Calculations on CaHg3Ti4O12 (space group Im-3) with r2SCAN yield a shear modulus of 86 GPa and a Young's modulus of 227 GPa.

With a symmetry test for piezoelectricity, we obtain for Na2SnGeI3Br3 (space group P21/m) a largest harvesting figure e31,f²/ε of 0.0 GPa, a hydrostatic piezoelectric coefficient of 0.0 pC/N, a largest piezoelectric shear coefficient of 0.0 pC/N and a largest coupling of a shear thickness vibration of 0.0 %.

Calculations on YGe$_2$Si$_6$O (space group R$\bar{3}$m) with r2SCAN yield a volume of 19.7 Å³ per atom.

With r2SCAN, we obtain for LaSmTa$_2$O$_8$ (space group C2) (remark: 4f levels left out) a theoretical band gap of 4.62 eV.

With r2SCAN, we obtain for Li$_5$Mn$_3$As$_4$ (space group P$\bar{4}$3m) a magnetic moment of 0.00 μB per atom.

Calculations on CuBe$_4$O$_5$ (space group P$\bar{4}$m2) with r2SCAN+U, with HSE06's ε∞ yield a highest vibration at Γ, with the longitudinal shift of 1079 cm⁻¹ and a width of negative permittivity between 770 and 1250 cm⁻¹ of 208 cm⁻¹.

Calculations on Mg$_2$HgPo$_3$ (space group Fdd2) with r2SCAN yield a volume of 37.6 Å³ per atom.

Calculations on Cs2MgCl4 (space group Fd-3m) with r2SCAN yield an electronic permittivity by r2SCAN of 2.29.

Calculations on La$_2$Zn$_{17}$ (space group R$\bar{3}$m) with r2SCAN yield a magnetic moment of 0.00 μB per atom.

With r2SCAN, we obtain for U$_2$Ni$_2$In (space group P4/mbm) a Fermi velocity of 1.43 10⁵ m/s.

With PBEsol, we obtain for Ni3B (space group R-3c) a bulk modulus of 218 GPa.

With HSE06, we obtain for In3O3(BO3) (space group P63/m) a theoretical least direct gap of 3.48 eV and a theoretical band gap with spin-orbit coupling of 3.47 eV.